First-principles data

Compound; Symmetry; Case; Method; Remark; Result
triclinic BiTcO5 (bismuth technetium oxide); P-1; -; rev-vdW-DF2; -; energy per unit area required to peel a layer from the bulk 17.7 meV/Å^2
orthorhombic NaBaAgSiO4; P212121; -; HSE06 hybrid DFT; -; calculated band gap 3.78 eV
YCu4P2; R-3m; -; r2SCAN meta-GGA; -; magnetic moment 0.00 μB per atom
tetragonal CsZr2As2N; I4/mmm; -; r2SCAN meta-GGA; -; bulk modulus B 69 GPa
orthorhombic BiHf23O48 (bismuth hafnium oxide); F222; -; r2SCAN meta-GGA; -; mean atomic volume 11.2 A^3/atom
rhombohedral BaHf2ZrN4 (barium hafnium zirconium nitride); R-3m; -; r2SCAN meta-GGA; -; mean atomic volume 13.6 A^3/atom
Ca2TiO4; Pbca; Mn on Ti's site; the study of a defect in HSE06 (in r2SCAN's lattice); -; "HSE06 donor charge transition level below the conduction band minimum 3.48 eV; HSE06 defect acceptor level above the VBM 2.77 eV; HSE06 depth of the defect's deepest level from the nearer band edge 1.22 eV"
Gd2IrO6; P212121; -; r2SCAN meta-GGA; -; "modulus of rigidity (G) 59 GPa; tensile modulus 155 GPa"
monoclinic Sc11W5O32 (scandium tungsten oxide); P2; -; r2SCAN+U; -; "ρ 5.74 g/cc; decomposition energy (negative if stable) 24 meV/atom"
tetragonal Zr-Zn-Al compound ZrZn2Al; P4/mmm; -; r2SCAN meta-GGA; -; magnetic moment 0.00 μB per atom
(1 1 0) tetragonal ScSbO4 surface; I41/a; -; r2SCAN+rVV10; -; "semilocal ionization energy 8.02 eV; χ (semilocal DFT) 4.99 eV"
Al2SbAs; Pmn21; -; r2SCAN+rVV10; -; "ρ 4.03 g/cc; decomposition energy (negative if stable) 38 meV/atom; cohesive energy per atom 3.72 eV per atom"
hexagonal GaTaW8Se6S12; P63/mmc; -; HSE06 hybrid DFT; -; calculated band gap 1.82 eV
rhombohedral Ca5Cu2Ga2As4S2; R3m; -; r2SCAN+rVV10; -; "ρ 4.26 g/cc; decomposition energy (negative if stable) 10 meV/atom; cohesive energy per atom 4.21 eV per atom"
orthorhombic Cu11Sb3 (copper antimonide); Amm2; -; r2SCAN meta-GGA; -; "ρ 9.03 g/cc; decomposition energy (negative if stable) 86 meV/atom; cohesive energy per atom 3.52 eV per atom; density of states at the Fermi energy 0.21 per eV per atom"
MnFe3Ge4; R3; -; r2SCAN meta-GGA; -; "modulus of rigidity (G) 59 GPa; tensile modulus 153 GPa"
triclinic LiZn8Be6AlS16; P1; -; r2SCAN+rVV10; -; "modulus of rigidity (G) 43 GPa; tensile modulus 110 GPa"
(1 1 1) cubic Pt-Cu compound PtCu7 surface; Fm-3m; -; RPBE; -; DFT-RPBE adsorption energy E_ads of H -0.32 eV
triclinic MnU4N8 (manganese uranium nitride); P-1; -; r2SCAN meta-GGA; -; "ρ 10.41 g/cc; decomposition energy (negative if stable) 152 meV/atom; cohesive energy per atom 6.22 eV per atom; density of states at the Fermi energy 0.39 per eV per atom"
monoclinic CsNaSnSi5As6; P21/m; -; r2SCAN meta-GGA; -; mean atomic volume 28.8 A^3/atom
orthorhombic KTi12Sn2Bi4Sb8; Pmm2; -; r2SCAN+rVV10; -; calculated band gap 0.00 eV
monoclinic Cs4Na3CaSbTe3; C2/m; -; HSE06+D3; -; ΔHf -1.13 eV per atom
orthorhombic Gd3Si2O8Br; Ima2; -; r2SCAN meta-GGA; -; calculated band gap 3.75 eV
orthorhombic Sc2ZrN (scandium zirconium nitride); Immm; (1 0 5)-oriented surface; r2SCAN meta-GGA; -; surface formation energy 1.48 J/m2
cubic CaCu5V2O12 (calcium copper vanadium oxide); Pn-3; (1 0 0)-oriented surface; r2SCAN meta-GGA; -; vacuum work function 6.97 eV
MoO3; Pnma; -; r2SCAN+U; -; bulk modulus B 25 GPa
Nb2PtS6; P-3m1; -; r2SCAN meta-GGA; the magnetic order is undecided; "largest local moment 0.43 Bohr magnetons; volume magnetization μ0M 0.10 T; Fermi-level spin polarization magnitude 79 %; lowest energy among non-FM spin configurations, referenced to FM 0.0 meV per magnetic atom"
tetragonal LuHf2Pt3Sn2Bi; I-4m2; -; r2SCAN meta-GGA; -; mean atomic volume 22.2 A^3/atom
hexagonal LiZnSi (lithium zinc silicide); P-6m2; -; r2SCAN meta-GGA; -; ΔHf -0.20 eV per atom
monoclinic CdZnAs4 (cadmium zinc arsenide); P21/c; (1 0 0)-oriented surface; r2SCAN meta-GGA; -; ionization potential (IP) 4.38 eV
cubic Ni-Cu-Zn-Al compound NiCuZnAl; F-43m; -; r2SCAN meta-GGA; -; "modulus of rigidity (G) 56 GPa; tensile modulus 150 GPa"
orthorhombic NiRh2O4 (nickel rhodium oxide); Imma; (1 0 3)-oriented surface, on: cation; r2SCAN+U; -; NH3 adsorption energy (ΔE_ads) at a cationic metal or metalloid center -1.87 eV